[HSE06] rhombohedral thallium hexafluoroantimonate (R-3m, #166), starting from the C2/m structure: ρ_calc = 5.053 g/cm^3, mean nearest-neighbour (NN) spacing = 2.039 Å, unit cell dimension a = 7.892 Å, lattice constant c = 8.044 Å, closest interatomic contact involving thallium = 3.031 Å
[PBEsol] orthorhombic RuRhNiAg intermetallic (Cmm2, #35), using the RuRhNiCu cell parameters: mean nearest-neighbour (NN) spacing = 2.431 Å, mean distance between the silver site and the 10 closest atoms = 2.627 Å
[TPSS] tetragonal In2Al2PSb3 (P-4m2, #115) (remark: doubtful: it includes the strain energy of another functional's geometry): formation energy per atom = -0.11 eV per atom
[CHGNet 0.3.0 (machine-learned potential)] orthorhombic Hf3Fe intermetallic (Cmcm, #63), ε_biax = +2% in the (001) plane (remark: doubtful: it relaxed to a cell whose proportions differ from the given one's by over 8%): volume per atom = 19.4 A^3/atom
[HSE06] Cs2NaBi (P63/mmc): formation energy per atom = -0.43 eV per atom
[PBEsol] FeIr3 (Pm-3m), +1.6% uniaxial strain along [001], other dimensions held: σ_uniaxial (tensile > 0) = 7.521 GPa
[PBEsol] tetragonal MgMnRu4Ga2 intermetallic (P4/mmm, #123) (remark: without LO-TO splitting): highest-frequency Γ mode without LO–TO splitting = 349 cm-1
[PET-OMAD-S (machine-learned potential)] orthorhombic BaZnCdGa2 intermetallic (Imm2, #44): formation energy per atom = -0.34 eV per atom
[r2SCAN] rhombohedral yttrium scandium indium nitride YScIn2N4 (R3m, #160), ε_biax = +2% in the (0001) plane: directional harmonic mean hole mass ⟨1/mh*⟩⁻¹ = 0.682 mₑ, elastic strain energy = 12.30 meV atom⁻¹, mean biaxial stress (tension positive) = 7.726 GPa
[r2SCAN] rock salt mercury selenide (Fm-3m, #225), starting from the I4/mmm structure: ρ_calc = 9.833 g/cm^3, mean nearest-neighbour (NN) spacing = 2.869 Å, unit cell dimension a = 5.737 Å, closest interatomic contact involving mercury = 2.869 Å [experimental value: HgSe (tiemannite, F-43m): density 8.266 g/cm³]
[HSE06] tetragonal lanthanum palladium gallium silicide La2Pd4Ga3Si (P-4m2, #115): calculated electronic band gap = 0.00 eV
[mBJ] InB3N2P2 (Pmm2), +1.5% biaxial strain in the (010) plane: E_onset (α = 10 μm⁻¹) = 1.185 eV, power reflection coefficient at 589 nm = 32.20 %, optical constant n at 589 nm = 3.014, absorption index k at 589 nm = 1.292, optical constant n at 193 nm = 2.006, absorption index k at 193 nm = 0.882
[HSE06] Mg4Ta2O9 (P321): calculated minimum vertical band gap = 2.494 eV
[PET-OMat-S (machine-learned potential)] monoclinic Co2Cu4Al intermetallic (C2/m, #12), (001) biaxial strain, ε∥ = -3%, ε⊥ = 0: elastic strain energy = 24.87 meV atom⁻¹, mean biaxial stress (tension positive) = -12.25 GPa
[HSE06] hexagonal nickel tungsten antimonide NiWSb2 (P6_3/mmc, #194): minimum optical phonon frequency ω_min at the Γ point (imaginary modes negative) = 73.43 cm-1
[rVV10] triclinic C10H14O4Pt (P-1, #2), ε_biax = -1% in the (001) plane: me* = 2.55 mₑ
[r2SCAN] Ag3Sn (P63/mmc), +1.6% biaxial strain in the (10-10) plane, other dimensions held: mean nearest-neighbour (NN) spacing = 2.980 Å, shortest Sn nearest-neighbour distance = 3.016 Å, distance from Sn to its farthest first-shell neighbor = 3.067 Å
[r2SCAN+SOC] tetragonal VAu intermetallic (P4/mmm, #123) (remark: not the ground state; doubtful): DOS near EF (about ±0.2 eV) = 1.210 states/eV per atom, mean Fermi velocity ⟨vF⟩ = 3.487 10⁵ m/s
[r2SCAN] tetragonal molybdenum vanadium silicide Mo2VSi2 (P4/mbm, #127): unit cell dimension a = 6.456 Å, lattice constant c = 3.329 Å, ρ_calc = 7.156 g/cm^3, mean nearest-neighbour (NN) spacing = 2.471 Å, shortest V nearest-neighbour distance = 2.518 Å, distance from V to its farthest first-shell neighbor = 2.518 Å
[MACE-MPA-0 (machine-learned potential)] TaTi2C2 (P63/mmc) (remark: without LO-TO splitting): highest-frequency Γ mode without LO–TO splitting = 621 cm-1
[r2SCAN+rVV10] tetragonal vanadium molybdenum carbide V3MoC4 (P4/mmm, #123): DOS near EF (about ±0.2 eV) = 0.532 states/eV per atom
[HSE06] hexagonal EuMg5 intermetallic (P6/mmm, #191): total magnetic moment per atom = 1.21 μB/atom
[MACE-MPA-0 (machine-learned potential)] tetragonal IrNiCu3Al5 intermetallic (P4mm, #99): volume per atom = 13.0 A^3/atom
[r2SCAN+rVV10] trigonal Ru4RhNi intermetallic (P3m1, #156), at a pressure of 2.5 GPa: volume per atom = 12.9 A^3/atom